DFT results

Crystal & Case & Theory & Remark & Result \\
\hline
amorphous HfO2 with 6.7 OH per nm² & reaction O-H* + Hf(NO3)4 → O-Hf(NO3)3* + HNO3 at a full inhibitor layer of (dimethylamino)trimethylsilane (bound by SiMe3(NMe2) + H* → SiC3H9* + C2H7N; 2.5 per nm²), 1.19 nm² cell & rev-vdW-DF2//r2SCAN+rVV10 & not checked against measurements; from a constrained structure, not a true saddle; one patch of a glass that a learned potential made & transition-state energy (relative to the separated reactants) 0.68 eV; activation barrier (from the adsorbed state) 1.24 eV; shift of the transition-state energy by the inhibitor (inhibited less uninhibited surface, each at its best site) 1.82 eV \\
W(110), with half a layer of O in threefold hollows (2×1) & reaction Ru(tmm)(CO)3 → Ru(tmm)(CO)2* + CO* (Ru(tmm)(CO)3 = tricarbonyl(trimethylenemethane)ruthenium), 1.13 nm² cell & r2SCAN+rVV10 & this method missed its lab check on barriers; a lower path may exist; the saddle may be that of another motion & transition-state energy (relative to the separated reactants) -0.91 eV \\